First-principles data

formula  space group  case  method  electron work function [eV]
hexagonal N2 Ti1 W1  P6_3/mmc  (10-11) face  r2SCAN meta-GGA  3.10
orthorhombic As1 Cr2 P1  Pmmn  (011) face  r2SCAN meta-GGA  4.72
tetragonal Be1 Co2  I4/mcm  (101) face  r2SCAN meta-GGA  4.43
orthorhombic Ca1 Ge1 Hg1  Pnma  (210) face  r2SCAN+rVV10  3.83
orthorhombic Cr2 Ge1 N1  Cmcm  (113) face  r2SCAN meta-GGA  4.52
tetragonal As4 Fe4 Nb4 Ta1  I4/m  (210) face  r2SCAN meta-GGA  4.20
hollandite-type KRu4O8  -  (301) face  r2SCAN meta-GGA  4.62
Hf3Ta2Al2Si  Cmcm  (011) surface  r2SCAN meta-GGA  4.12
NiAs-type CrSe  P6_3/mmc  (10-11) face  r2SCAN+rVV10  4.03
rhombohedral Fe8 Si1  R-3  (3-1-21) face  r2SCAN meta-GGA  3.91
Zr3O  P63/mcm  (11-22) surface  r2SCAN meta-GGA  3.24
cubic Fe2 Mn1  Fd-3m  (211) face  r2SCAN meta-GGA  3.96
Heusler Co2MnSi  Fm-3m  (210) surface  r2SCAN meta-GGA  4.23
Ti2NiB3  Cmcm  (010) surface, no spin  r2SCAN meta-GGA  4.81
rhombohedral B1 Ta3  R-3c  (01-15) face  r2SCAN meta-GGA  3.78
monoclinic Al1 Ca6 Mg3  P2_1/m  (001) face  r2SCAN meta-GGA  2.99
cubic H1 Ti1  Fm-3m  (311) face  r2SCAN meta-GGA  3.92
rhombohedral Ag1 B3 Zr2  R3m  (0001) face  r2SCAN meta-GGA  3.39
tetragonal Al5 Mn3  I4/mmm  (114) face  r2SCAN meta-GGA  4.46
CoAl2  Fm-3m  (110) surface, no spin  r2SCAN meta-GGA  4.49
hexagonal Fr1 Hg1 Sb1  P6_3/mmc  (10-12) face  r2SCAN+rVV10  3.72
monoclinic C4 Hf1 Nb5  C2/m  (11-1) face  r2SCAN meta-GGA  3.37
hexagonal Fe2 Nb1  P6_222  (11-20) face  r2SCAN+rVV10  4.02
orthorhombic Ge1 Sn1  Pmma  (102) face  r2SCAN meta-GGA  4.39